Calculated properties

Compound; Symmetry; Case; Theory; Quadrupole coupling eQVzz/h of ⁶⁹Ga [MHz]; Net spin on the atom (in its Voronoi cell) [electrons]
wurtzite GaN; P63mc; Mn on Ga's site next to Sc on Ga's site, charge +1, spin 3/2, about Cs symmetry, nucleus: Ga with 4 N at 1.92 to 1.97 Å, 3.24 Å from the atom with the most spin, mean of 2 alike; DD-PBE0 on HSE06 geometries; 16.0; 0.011